First-principles data

Q: What does HSE06 give for Ag3PaTe4 [P-43m]?
A: The computed energy gap is 1.19 eV.